Simulation summary

- O/Ge(100) at a coverage of 1.6 nm⁻² (substrate initially bare with p(2×2) buckled dimers), recoil ejection of GeO from the surface, kick along the outward normal to the group GeO as a whole with ligands that it shared with its neighbours, which has 3 Ge-Ge, 1 Ge-O and 1 O-Ge bonds to the surface and whose Ge lies 0.82 Å below the highest atom, 1.28 nm² cell at 0 K, one trajectory after a recoil of 6.565 eV: r2SCAN molecular dynamics rise of the GeO (at 14.96 fs) 0.540 Å, rise of the GeO (at 30.94 fs) 1.02 Å, rise of the GeO (at 51.82 fs) 1.52 Å, rise of the GeO (at 75.73 fs) 2.02 Å, rise of the GeO (at 101.35 fs) 2.52 Å, rise of the GeO (at 135.63 fs) 3.02 Å